Computed values

Within r2SCAN with HSE06 band edges, an interstitial gold atom (Au_i) in rhombohedral IGZO [R3m, no. 160] (each chemical potential set to the energy per atom of the pure element) (remark: a lower state may be missing; not checked against measurements) is found to have a formation energy with Fermi level in mid gap of 3.03 eV and a most stable charge with Fermi level in mid gap of 1 e.
Within rev-vdW-DF2, Si-terminated Mo3Si(110) with one Mo atom 1.5 Å below the surface replaced by Ag (Ag moves off-site on relaxation) (remark: this method missed its lab check on pure metals) is found to have a substitution energy (Ag taken from solid Ag, Mo returned to solid Mo) of 1.58 eV and a segregation energy (from the like site 4.1 Å deep, negative if this site is favored) of -1.15 eV.
Within harmonic transition-state theory on rev-vdW-DF2, the reaction Rh(acac)3* + H* → Rh(acac)2* + Hacac* on Rh(111) (Hacac: acetylacetone (enol), acac: acetylacetonate) (remark: this method missed its lab check on barriers; only an estimate, as no saddle converged) is found to have a log10 of the forward rate constant in s⁻¹ (200 °C, per site at unit coverages) of -2.5, a log10 of the forward rate constant in s⁻¹ (300 °C, per site at unit coverages) of 0.4, a log10 of the forward rate constant in s⁻¹ (400 °C, per site at unit coverages) of 2.5 and a log10 of the backward rate constant in s⁻¹ (300 °C, per site at unit coverages) of -8.4.
Within PBE0-D3(BJ)//ωB97X-D3(BJ), the gas-phase dissociative electron attachment e⁻ + Cu(acac)(NH3) → Cu(NH3) + acac⁻ (acac: acetylacetonato) (remark: not checked against measurements) is found to have a thermochemical threshold energy at 0 K of 1.22 eV.
The reaction Mo(cht)(CO)3 → Mo(cht)(CO)2* + CO (Mo(cht)(CO)3 = tricarbonyl(cycloheptatriene)molybdenum) on non-crystalline Ta2O5 with 4.7 surface OH groups per square nanometer (lateral cell area: 1.27 nm²) was studied in r2SCAN+rVV10 (remark: one patch of a glass that a learned potential made; other bonds change too; the slab has a lower form), where its Bader charge of the reacting O atom at the transition state equals -1.25 e, its Bader charge of the reacting Mo atom at the transition state equals 1.50 e and its Bader charge of the reacting C atom at the transition state equals 1.08 e.
a 2-atom Au cluster on the bare TaC(100) surface (lowest-energy isomer identified, without surface reaction) was studied in DFT-PBEsol (remark: the same calculation in r2SCAN+rVV10 missed its lab check), where its binding energy per atom against isolated adatoms (positive if bound) equals 0.10 eV, its energy to detach one atom as an isolated adatom equals 0.19 eV, its energy per atom relative to the bulk metal equals 0.81 eV and its binding energy per atom against free atoms (positive if bound) equals 2.92 eV.
N at the S position paired with a vacancy of S across the layer in a free-standing 2H-WS2 monolayer was studied in r2SCAN+rVV10 (remark: not checked against measurements), where its binding energy (positive if they attract) (between neutral defects) equals 0.46 eV.
the aqueous half-reaction [WO(OH)2(H2O)3]²⁺ + e⁻ ⇌ [WO(OH)2(H2O)3]⁺ was studied in r2SCAN-D4/SMD//B3LYP-D4 with no outer waters and a literature proton hydration energy (remark: the same calculation in ωB97M-V/SMD missed its lab check; the method's mean absolute error on like measurements is 0.26 V), where its standard reduction potential vs SHE equals 0.18 V.
A carbon–vacancy defect pair (C_O–V_O) in monoclinic hafnium dioxide (charge +1, spin 1/2, on the O site with 4 Hf at a mean 2.20 Å and the O site with 3 Hf at a mean 2.08 Å, about C1 symmetry, nucleus: Hf with 6 O at 2.05 to 2.28 Å and 1 C at 2.37 Å, 2.37 Å from the atom with the most spin) was studied in DFT-HSE06 (remark: this charge is never the stable one; the isotropic part lacks core polarization), where its isotropic ¹⁷⁷Hf hyperfine coupling a equals 29.0 MHz and its axial ¹⁷⁷Hf hyperfine coupling b (A∥ = a + 2b) equals 5.60 MHz.
Within DFT-r2SCAN, a carbon–phosphorus defect pair (C_Si–P_Si) in beta-trisilicon tetranitride [P6_3/m, no. 176] (charge -3, C1 symmetry, local vibrational mode: the highest of 5 found about its light atoms, mainly a stretch of N-P) (remark: the defect has a further local mode, which wasn't calculated; further local modes may be missing) is found to have an isotope shift of the harmonic wavenumber (¹⁵N in place of ¹⁴N at an N 1.53 Å from the defect's P) of -37.3 cm-1.
The reaction Ru(chd)(CO)3 → Ru(chd)(CO)2* + CO* (Ru(chd)(CO)3 = tricarbonyl(1,3-cyclohexadiene)ruthenium) at a full inhibitor layer of 3-hexyne (bound by hexyne → C6H9* + ½ H2; 3.2 per nm²), less one molecule per cell, on bare Ru(0001) slab (lateral cell area: 1.57 nm²) was studied in r2SCAN+rVV10 (remark: other bonds change too; the inhibitors move aside, over an unknown barrier), where its Bader charge of the reacting C atom at the transition state equals 0.69 e.
The reaction [C5H13O2Si]* + Ru(tmm)(CO)3 → [C5H13O2Si]Ru(tmm)(CO)2* + CO (Ru(tmm)(CO)3 = tricarbonyl(trimethylenemethane)ruthenium) at a full inhibitor layer of trimethoxy(propyl)silane (bound by Si(nPr)(OMe)3 + H* → SiC5H13O2* + CH4O; 2.0 per nm²) on a-WO3 surface (4.1 OH nm⁻²) representing the native oxide of tungsten (surface cell area 1.46 nm², p = 10 Pa) was studied in transition-state theory on optB88-vdW//r2SCAN+rVV10 (remark: not checked against measurements; an unconfirmed saddle; one patch of a glass that a learned potential made; with estimated vibrations), where its log10 of the net rate per site in s⁻¹, ignoring competing reactions (150 °C) equals -15.2, its log10 of the net rate per site in s⁻¹, ignoring competing reactions (250 °C) equals -12.4 and its log10 of the net rate per site in s⁻¹, ignoring competing reactions (350 °C) equals -10.5.
The reaction Hf(NO3)4 → HfN4O12* (with its ring open) at a full inhibitor layer of acetic acid (bound by AcOH → C2H3O2* + ½ H2; 6.7 per nm²) on bare Cu(111) slab (lateral cell area: 1.48 nm²) was studied in rev-vdW-DF2//r2SCAN+rVV10 (remark: not checked against measurements; an unconfirmed saddle; the inhibitors move aside, over an unknown barrier), where its transition-state energy (relative to the separated reactants) equals 0.65 eV and its activation barrier (from the adsorbed state) equals 1.23 eV.
O vacancy with added F near the amorphous SiO2/amorphous InGaZnO4 interface (0.7 Å deep in a-InGaZnO4, measured from interface 2) was studied in DFT-HSE06 (remark: one site in one model; not checked against measurements), where its binding energy (positive if bound) relative to a free F atom (charge +1 before and after) equals 5.86 eV.
Within DFT (LDA), the Ruddlesden-Popper phase Ca3Ti2O7 ((001) film at +2% biaxial strain, space group Cmc21, the ideal Ruddlesden-Popper cell's axes a ≤ b, single domain at 0 K and fixed strain) (remark: the same calculation in r2SCAN+rVV10 missed its lab check; the cell is polar, so this may be a frozen ferroelectric's response) is found to have a permittivity between fields of ±1 MV/cm (normal to the film) of 22.0, a polarization induced by 1 MV/cm (normal to the film) of 1.86 μC/cm² and an energy density stored at 1 MV/cm (normal to the film) of 0.92 J/cm³.
Within ωB97M-V without VV10//ωB97X-D3(BJ), gaseous HfI(NMe2)2 (name: bis(dimethylamido)iodohafnium) is found to have a dipole moment of 3.25 D.
Within DFT-r2SCAN, Li on Ga's site next to interstitial H in beta-Ga2O3 [C2/m] (charge -1, at a 4-fold site of Ga, Cs symmetry, local vibrational mode: the 2nd highest of 2, a bend or wag of H across its bond to O) (remark: may lie within the host's longitudinal optical band) is found to have an isotope shift of the harmonic wavenumber (⁶Li in place of ⁷Li at the defect's Li) of 4.2 cm-1.
the gas-phase dissociative ionization e⁻ + AlCl2(OSiMe3) → AlCl2 + OSiMe3⁺ (rearranged) + 2 e⁻ was studied in r2SCAN-D4//ωB97X-D3(BJ) (remark: not checked against measurements), where its thermochemical threshold energy at 0 K equals 11.57 eV.
an isolated Na atom on unsupported graphene with a divacancy whose rim has 4 C sites occupied by N was studied in HSE06+rVV10 on r2SCAN+rVV10 geometries (remark: not checked against measurements; leaving the opening costs more), where its barrier to pass through the sheet from where it lands equals 0.99 eV.
MoI(ads) on Si-terminated MoSi2(112), tetragonal phase was studied in r2SCAN+rVV10//rev-vdW-DF2 (remark: the same calculation in rev-vdW-DF2 missed its lab check), where its formation energy (against Mo(s), HI(g) and H2(g)) equals -1.82 eV.
gaseous InH(OH) (name: hydrido(hydroxo)indium) was studied in ωB97X-D3(BJ), where its In-H distance (center to ligand) equals 1.756 Å, its In-O distance equals 2.000 Å and its H-In-O angle equals 114 degrees.
CF2 adsorbed on fluorinated anatase TiO2(101), with 5.2 terminal F and 5.2 bridging F per nm² (coverage 0.86 per nm², intact) was studied in r2SCAN+rVV10 (remark: not checked against measurements; at best metastable, as a reacted form is lower in r2SCAN+rVV10), where its adsorption energy (negative if bound) equals -0.31 eV.
Within CCSD(T)//ωB97X-D3(BJ), the gas-phase dissociative electron attachment e⁻ + SeH(SiMe3) → SeH + SiMe3⁻ (remark: not checked against measurements) is found to have a thermochemical threshold energy at 0 K of 2.60 eV.
Within rev-vdW-DF2 on r2SCAN+rVV10 geometries, one Co atom on free-standing monolayer 1H-MoTe2 with one Mo vacancy (remark: the same calculation in r2SCAN+rVV10 missed its lab check) is found to have a binding energy (at its deepest site, against the free atom, positive if bound) of 7.15 eV and an energy relative to an adatom on the pristine sheet (at its deepest site) of -4.79 eV.
Within DFT-PBEsol, a single W adatom on Mo(110) covered by one pseudomorphic Pd layer (remark: not checked against measurements; the adatom is metastable, as it's lower once it enters or rearranges the surface; the added element's arrangement is assumed) is found to have a hopping diffusion barrier in the easiest direction of 1.059 eV and a barrier for exchange with a surface atom of 0.205 eV.
the fifth transition state in the aqueous cleavage of the Si-O bond of Si(NHSiH3)2(OH)-OSiH3 (a cluster model of silicon oxynitride) by acid hydrolysis with H3O⁺ (3 further explicit waters, etchant at 1 mol/L, associative path; at this point: Si-O breaks) was studied in B3LYP-D4/C-PCM, where its Si-O distance (bond to the leaving group) equals 2.505 Å and its magnitude of the imaginary frequency equals 43 cm-1.
Within ωB97M(2) with measured sublimation enthalpies and rev-vdW-DF2's formation energy of the solid, the reaction Ta(CH3O)5(g) + 4 SiH3Cl(g) → TaSi2(s) + 2 SiCl2(g) + 5 CO(g) + 27/2 H2(g) (remark: the same calculation in ωB97M-V missed its lab check) is found to have a reaction enthalpy at 298 K of 10.10 eV.
TaCl5 adsorbed on bare MgO(100) (coverage 0.71 per nm², intact) was studied in ωB97M-V//r2SCAN+rVV10 (remark: not checked against measurements; a bond of the surface opens), where its adsorption energy (negative if bound) equals -2.93 eV.
Within r2SCAN-D4/SMD//B3LYP-D4, the aqueous-phase reaction between HCl and Zr(OH)3(OZr(OH)3) producing ZrCl(OH)3 and Zr(OH)4 (pure water as a continuum only, non-dissociated solutes at 1 mol/L) (remark: checked against only a few measurements) is found to have a Gibbs energy of reaction at 25 °C of -36.4 kJ/mol.
[Cu(HO2)3(H2O)]⁻(aq) (square planar, doublet, ligand bound by 3 O, protonated at O ×3; ligand, in any protonation state: peroxide) was studied in B3LYP-D4/C-PCM with no outer waters, where its O-H bond length of the most positive H equals 0.971 Å, its zero-point energy equals 195.4 kJ/mol and its coordination number of Cu equals 4.
octafluorocyclobutane adsorbed on Si(100)-(2×1), with one Cl on each dimer atom (molecular adsorption, coverage 0.85 nm⁻²) was studied in r2SCAN+rVV10, where its deformation energy of the surface equals 0.00 eV, its deformation energy of the adsorbate equals 0.00 eV, its interaction energy of the deformed adsorbate and surface equals -0.25 eV and its nonlocal dispersion term of the adsorption energy equals -0.20 eV.
an isolated pair of neutral Mg and Tl atoms (lowest electronic state found, spin-unrestricted) was studied in scalar-relativistic r2SCAN, where its net number of unpaired spins (1.2 Å apart) equals 3, its net number of unpaired spins (1.3 Å apart) equals 3, its net number of unpaired spins (1.4 Å apart) equals 3, its net number of unpaired spins (1.5 Å apart) equals 3, its net number of unpaired spins (1.6 Å apart) equals 3 and its net number of unpaired spins (1.8 Å apart) equals 3.